Task: estimate the LDA result for Li2BaSiSSe3 (Cm).
Answer: conduction-band effective mass 0.39 m_e

Task: estimate the r2SCAN result for KPtO6I (P312) (remark: doubtful).
Answer: conduction-band effective mass 2.61 m_e

Q: What does TASK give for Ag3TeSeS2F (Cm)?
A: The conduction-band effective mass is 0.62 m_e.

Task: estimate the TASK result for Cu2Ga2TeS3 (C2).
Answer: conduction-band effective mass 0.20 m_e

Q: What does PBEsol give for CoI3 (R-3)?
A: The conduction-band effective mass is 1.94 m_e.

Task: estimate the HSE06 result for Ba3CaTe3Se (Amm2) (remark: doubtful).
Answer: conduction-band effective mass 0.37 m_e

Task: estimate the r2SCAN result for Mg3Be3NiO8 (C2/m) (remark: doubtful).
Answer: conduction-band effective mass 0.93 m_e

Task: estimate the PBEsol result for Ag2HgBr4 (I-4).
Answer: conduction-band effective mass 0.23 m_e